DFT results

| compound | case | method | remark | charge-state transition level (-1/+1) under the CBM [eV] |
|---|---|---|---|---|
| substitutional N at the O site in low-density amorphous InGaZnO4 (ρ = 5.24 g/cm³) | O site originally coordinated by two Ga at 1.81 and 1.86 Å and one Zn at 2.00 Å | HSE06 | a learned potential made the glass; not checked against measurements, and a related check on crystals missed; the RPA puts such levels lower in energy; one site in one model; includes a lasting rearrangement of the glass | 0.85 |